Calculated properties

Ni4P2Zr (P42/mnm), DFT-r2SCAN optimised crystal structure by PBEsol => Fermi velocity averaged over the Fermi surface 2.54 ×10⁵ m/s
NbO (Pm-3m), DFT-r2SCAN optimised crystal structure by HSE06 => Fermi velocity averaged over the Fermi surface 7.83 ×10⁵ m/s
Li2PdSb (F-43m), DFT-r2SCAN optimised crystal structure by LAK => Fermi velocity averaged over the Fermi surface 8.85 ×10⁵ m/s
As2CaPd2 (I4/mmm), DFT-r2SCAN optimised crystal structure by r2SCAN => Fermi velocity averaged over the Fermi surface 7.15 ×10⁵ m/s
B2CLaNi2 (I4/mmm), DFT-r2SCAN optimised crystal structure by HSE06 => Fermi velocity averaged over the Fermi surface 6.95 ×10⁵ m/s
Hg3Zr (Pm-3m), DFT-r2SCAN optimised crystal structure by HSE06 (remark: the lattice has imaginary phonons at 295 K in one or more functionals) => Fermi velocity averaged over the Fermi surface 5.93 ×10⁵ m/s
LiPd2Sn (Fm-3m), DFT-r2SCAN optimised crystal structure by r2SCAN (remark: the lattice has imaginary phonons at 295 K in one or more functionals) => Fermi velocity averaged over the Fermi surface 9.80 ×10⁵ m/s
Li3Pd (Fm-3m), DFT-r2SCAN optimised crystal structure by PBEsol => Fermi velocity averaged over the Fermi surface 8.34 ×10⁵ m/s
NiOZr3 (Cmcm), DFT-r2SCAN optimised structure, a0 < c0 < b0 by r²SCAN with spin–orbit coupling => Fermi velocity averaged over the Fermi surface 3.49 ×10⁵ m/s
ThCr2Si2-type Pd2Sb2Sr (I4/mmm), DFT-r2SCAN optimised crystal structure by HSE06 => Fermi velocity averaged over the Fermi surface 9.55 ×10⁵ m/s
YAu3 (Pmmn), r2SCAN structure, axes a < c < b by HSE06 => Fermi velocity averaged over the Fermi surface 8.73 ×10⁵ m/s
B2 PtSc, DFT-r2SCAN optimised crystal structure by HSE06 (remark: the lattice has imaginary phonons at 295 K in one or more functionals) => Fermi velocity averaged over the Fermi surface 10.1 ×10⁵ m/s
Bi5La3Mg (P63/mcm), DFT-r2SCAN optimised crystal structure by LAK (remark: without dispersion, so weakly bound layers or chains may lie too far apart) => Fermi velocity averaged over the Fermi surface 4.47 ×10⁵ m/s
Pb3SiZr5 (P63/mcm), DFT-r2SCAN optimised crystal structure by PBEsol => Fermi velocity averaged over the Fermi surface 3.18 ×10⁵ m/s
CCdTi2 MAX phase, DFT-r2SCAN optimised crystal structure by PBEsol => Fermi velocity averaged over the Fermi surface 4.54 ×10⁵ m/s
AlCNb2 MAX phase (P63/mmc), DFT-r2SCAN optimised crystal structure by r²SCAN with spin–orbit coupling => Fermi velocity averaged over the Fermi surface 6.07 ×10⁵ m/s
HfSb2 (Pnnm), relaxed using the r2SCAN functional, c the shortest axis and b the longest by LAK => Fermi velocity averaged over the Fermi surface 4.26 ×10⁵ m/s
Al2LiPt (Fm-3m), DFT-r2SCAN optimised crystal structure by r2SCAN => Fermi velocity averaged over the Fermi surface 11.2 ×10⁵ m/s
GeIrY (Pnma), after r2SCAN structural relaxation, unit cell with b < a < c by PBEsol => Fermi velocity averaged over the Fermi surface 4.12 ×10⁵ m/s
B2Ta3 (P4/mbm), DFT-r2SCAN optimised crystal structure by HSE06 => Fermi velocity averaged over the Fermi surface 7.90 ×10⁵ m/s
Pt2Ta (Cmcm), r2SCAN-relaxed structure, c < b < a by HSE06 => Fermi velocity averaged over the Fermi surface 7.12 ×10⁵ m/s
AsSb3Zr5 (P63/mcm), DFT-r2SCAN optimised crystal structure by LAK => Fermi velocity averaged over the Fermi surface 3.85 ×10⁵ m/s
B3Re7 (P63mc), DFT-r2SCAN optimised crystal structure by HSE06 => Fermi velocity averaged over the Fermi surface 3.85 ×10⁵ m/s
jacutingaite (HgPt2Se3), DFT-r2SCAN optimised crystal structure by PBEsol => Fermi velocity averaged over the Fermi surface 4.99 ×10⁵ m/s